Computed values

crystal, case, method, remark, nuclear quadrupole coupling constant C_Q of ¹⁷O [MHz], EFG asymmetry parameter η
"InGaZnO4 (amorphous, low density, 5.53 g/cm³)", "O atom (bonded to 1 In, 1 Ga and 2 Zn; to 1 Ga and 2 Zn without the defect; 3.64 Å from the defect) at an O vacancy (charge 0; the missing O was bonded to 2 In and 2 Zn; nearest metals In at 1.6 Å, In at 1.9 Å, Zn at 2.4 Å, Zn at 3.1 Å and Ga at 3.6 Å)", r²SCAN, "such values missed their lab check; a learned potential made the glass; the sign means little, as η is near 1", -3.42, 0.90